ordered Al0.5In0.5N (space group R-3m, No. 166); PBEsol; calculated min. direct gap: 2.064 eV; vs measured: Al0.5In0.5N (alloy, wurtzite, P63mc): optical gap 2.56 eV (film, sputtered on sapphire, degenerate n-type 10^20-10^21 cm-3, Burstein-Moss shifted)
BaCaVO4 (space group I4mm), -1.5% biaxial strain in the (100) plane; PBE; spin polarization P close to the Fermi level: 85.28 %; largest atomic spin magnetic moment: 0.888 μB
lead chloride, 2D slab; PBE; electron affinity (EA): 4.27 eV
AlB2-type TaB2 (space group P6/mmm), at 6 GPa; PBE; (V − V_0)/V_0: -1.901 %